ZB GaAs, point defect As(Ga), net spin 1 μB at charge +1 and 0 μB at charge 0 by hybrid DFT (HSE06) (remark: this level is far from its measurements; such values missed their lab check) => emission FWHM at 0 K for electron capture in charge state +1 0.12 eV, emission linewidth at 0 K for hole capture by the 0 charge state 0.12 eV
zinc-blende Si0.5Ge0.5, point defect S(Si), an ordered alloy, net spin 1 μB at charge +1 and 0 μB at charge 0 by DD-r²SCAN (remark: such values missed their lab check) => emission FWHM at 0 K for electron capture in charge state +1 0.06 eV, emission linewidth at 0 K for hole capture by the 0 charge state 0.06 eV
cubic diamond (C), point defect Hf(C), net spin 1 μB at charge +1 and 0 μB at charge 0 by HISS (remark: such values missed their lab check) => emission FWHM at 0 K for electron capture in charge state +1 0.26 eV, emission linewidth at 0 K for hole capture by the 0 charge state 0.27 eV
wurtzite GaN (P63mc), N on Ga's site, net spin 0 μB at charge +2 and 1 μB at charge +1, in a metastable form at charge +1 by hybrid DFT (HSE06) (remark: such values missed their lab check) => emission FWHM at 0 K for electron capture in charge state +2 0.40 eV
monoclinic HfO2 (P21/c), As on Hf's site, net spin 0 μB at charge -3 and 1 μB at charge -4 by DD-r²SCAN (remark: one charge is never the lowest (negative U); the same atoms are lower as another defect; a lower electronic state was found; it has rearranged away from the named sites; one vibration describes it poorly; the host also self-traps holes; such values missed their lab check) => emission linewidth at 0 K for hole capture by the -4 charge state 0.39 eV
β-Si3N4, point defect Sb(N), on the N site with 3 Si neighbours at a mean 1.74 Å, net spin 1 μB at charge -1 and 0 μB at charge -2, in a metastable form at charge -2 by hybrid DFT (HSE06) (remark: it has rearranged away from the named sites; one charge is never the lowest (negative U); such values missed their lab check) => emission linewidth at 0 K for hole capture by the -2 charge state 0.76 eV
diamond cubic Si (Fd-3m), point defect Zr(i), net spin 2 μB at charge +2 and 3 μB at charge +1 by DD-r²SCAN (remark: the spin is unsure; such values missed their lab check) => emission FWHM at 0 K for electron capture in charge state +2 0.10 eV, emission linewidth at 0 K for hole capture by the +1 charge state 0.11 eV
HfSiO4 (I41/amd), vacancy of Si, net spin 1 μB at charge -1 and 2 μB at charge -2, in a metastable form at charge -2 by hybrid DFT (HSE06) (remark: one charge is never the lowest (negative U); a lower electronic state was found; such values missed their lab check) => emission linewidth at 0 K for hole capture by the -2 charge state 0.53 eV